First-principles data

When rhombohedral As2SbSe2 in R-3m is calculated with vdW-DF-cx, the average volume per atom is 23 Å³ per atom.

We ran DFT-r2SCAN on the (331) face of cubic GaLi2Pd in F-43m and found that its surface energy γ is 0.9 J/m2.